DFT results

Crystal, Space group, System, Functional, Remark, Result
ScV4N5, P4/mmm, -, PBE, -, density of states within about 0.4 eV of the Fermi energy 0.593 states/eV per atom
ordered Ta0.5Nb0.5C, No. 123, "substitutional N on the C site (N_C) (next to 4 Nb and 2 Ta), 1 out of 16", vdW-DF, -, density of states within about 0.4 eV of the Fermi energy 0.329 states/eV per atom
Sn3SiGe4, P-43m, -, PBEsol, -, density of states within about 0.4 eV of the Fermi energy 0.062 states/eV per atom; mixing enthalpy with respect to F-43m SiGe and F-43m SnGe 28.68 meV atom⁻¹
RuO2, P42/mnm, "N substituting for O, 1 in 16", PBEsol, -, density of states within about 0.4 eV of the Fermi energy 0.637 states/eV per atom
ordered W0.5Mo0.5N, No. 25, "substitutional C on the N site (C_N) (next to 2 Mo and 4 W), 1 out of 16", PBEsol, -, density of states within about 0.4 eV of the Fermi energy 0.501 states/eV per atom
TaW3S4Se4, P3m1, -, PBE+D3(BJ), -, density of states within about 0.4 eV of the Fermi energy 0.196 states/eV per atom
SnMoS2Se2, P3m1, "neutral Mo vacancy (site 2 of 2), 36-atom cell", r2SCAN+rVV10, -, density of states within about 0.4 eV of the Fermi energy 0.309 states/eV per atom
WMoS2O2, No. 65, -, revTPSS, -, density of states within about 0.4 eV of the Fermi energy 0.544 states/eV per atom
TaSi4C5, No. 156, "neutral C-site vacancy (V_C) (site 1 of 5), supercell of 40 atoms", GFN1-xTB (tight binding), -, density of states within about 0.4 eV of the Fermi energy 0.197 states/eV per atom
TaMoS2Se2, P3m1, "neutral Ta vacancy, 24-atom cell", PBE, doubtful, density of states within about 0.4 eV of the Fermi energy 0.248 states/eV per atom
HfWN (hafnium tungsten nitride), No. 157, -, r2SCAN, -, density of states within about 0.4 eV of the Fermi energy 0.299 states/eV per atom
Hf5ZrN6 (hafnium zirconium nitride), No. 12, "neutral Hf-site vacancy (V_Hf) (site 2 of 3), supercell of 36 atoms", PBE, -, density of states within about 0.4 eV of the Fermi energy 0.267 states/eV per atom
GeSi2C2Sn, No. 156, -, LDA, -, density of states within about 0.4 eV of the Fermi energy 0.109 states/eV per atom
intermetallic RuCoAl2, No. 166, "substitutional Sn on the Al site (Sn_Al) (next to 2 Co and 6 Ru), x_Sn = 25%", r2SCAN+rVV10, -, density of states within about 0.4 eV of the Fermi energy 0.237 states/eV per atom
Mn3VFe4Co4Si4, No. 215, -, PBE, -, density of states within about 0.4 eV of the Fermi energy 0.542 states/eV per atom; DOS spin polarization near E_F 78.25 %; largest local spin magnetic moment μ_spin 2.762 Bohr magnetons; mixing enthalpy with respect to F-43m VFeCoSi and F-43m MnFeCoSi -13.32 meV atom⁻¹
intermetallic Ir3Co7, No. 156, "substitutional Ni on the Co site (Ni_Co) (site 6 of 7), x_Ni = 14.3%", LDA, "doubtful: the run may have ended in a false, metastable or unconverged electronic or spin state", density of states within about 0.4 eV of the Fermi energy 1.342 states/eV per atom; DOS spin polarization near E_F -16.24 %; total spin magnetic moment of the cell 2.13 Bohr magnetons; largest local spin magnetic moment μ_spin 1.733 Bohr magnetons
ε-Fe2N-type ditungsten carbide, -, -, rSCAN, -, density of states within about 0.4 eV of the Fermi energy 0.539 states/eV per atom
MgZn2-type HfAl2, -, "neutral Hf-site vacancy (V_Hf), supercell of 36 atoms", AM05, "doubtful: the average over energy may be far from the value at the Fermi level itself, and can even change the other way", density of states within about 0.4 eV of the Fermi energy 0.360 states/eV per atom
TiMo3S8 (titanium molybdenum sulfide), No. 187, "neutral Mo-site vacancy (V_Mo) (site 1 of 2), supercell of 36 atoms", LDA, -, density of states within about 0.4 eV of the Fermi energy 0.357 states/eV per atom
Ga2NAs, R3m, -, PBE, -, density of states within about 0.4 eV of the Fermi energy 0.130 states/eV per atom
intermetallic Cu2SnBi, No. 187, "neutral Bi on the Cu site (Bi_Cu), supercell of 32 atoms", SCAN, -, density of states within about 0.4 eV of the Fermi energy 0.322 states/eV per atom
yttrium ruthenate, No. 227, "neutral O-site vacancy (V_O) (next to 4 Y), supercell of 44 atoms", LDA, -, density of states within about 0.4 eV of the Fermi energy 0.702 states/eV per atom; DOS spin polarization near E_F -2.46 %
BaAl4, I4/mmm, "Zn substituting for Al (5-fold site), 1 in 20", PBEsol, -, density of states within about 0.4 eV of the Fermi energy 0.277 states/eV per atom
Hf2SSe2Te, No. 156, "neutral S-site vacancy (V_S), supercell of 24 atoms", revPBE+SOC, doubtful, density of states within about 0.4 eV of the Fermi energy 0.382 states/eV per atom
bcc indium, -, -, revPBE, -, density of states within about 0.4 eV of the Fermi energy 0.474 states/eV per atom
intermetallic AuIn2AgSn, No. 38, -, PBEsol, doubtful, density of states within about 0.4 eV of the Fermi energy 0.382 states/eV per atom
Li2Si (lithium silicide), No. 166, "substitutional Ag on the Li site (Ag_Li) (13-fold site), x_Ag = 6.25%", LAK, -, density of states within about 0.4 eV of the Fermi energy 0.183 states/eV per atom
TiTaSi4 (titanium tantalum silicide), No. 11, -, PBE+rVV10L, -, density of states within about 0.4 eV of the Fermi energy 0.415 states/eV per atom
Au3Ag4In5, Cm, -, PW91, -, density of states within about 0.4 eV of the Fermi energy 0.293 states/eV per atom
Nb2WMoSe8, Pmm2, "neutral Nb vacancy (site 1 of 2), 24-atom cell", rev-vdW-DF2, -, density of states within about 0.4 eV of the Fermi energy 0.492 states/eV per atom
HfNi4As2 (hafnium nickel arsenide), No. 136, "neutral Hf on the Ni site (Hf_Ni), supercell of 28 atoms", PBEsol, -, density of states within about 0.4 eV of the Fermi energy 0.627 states/eV per atom
cubic Laves phase Au2Na, -, "substitutional Pb on the Na site (Pb_Na), 1 out of 8", PBE+D3(BJ), -, density of states within about 0.4 eV of the Fermi energy 0.298 states/eV per atom